Calculated properties

We ran HSE on Sn on Hf's site next to W on Hf's site in monoclinic HfO2 (P21/c) (charge 0, spin 1, about C1 symmetry, nucleus: Hf with 7 O at 2.05 to 2.25 Å, 3.42 Å from the atom with the most spin) (remark: hardly checked against measurements for such a metal; the isotropic part lacks core polarization) and found that its smallest-magnitude principal value of the ¹⁷⁷Hf hyperfine tensor is 7.56 MHz, its hafnium-177 hyperfine interaction tensor eigenvalue with the middle absolute value is 8.06 MHz and its ¹⁷⁷Hf HFC principal value Aii (greatest in magnitude) is 8.66 MHz.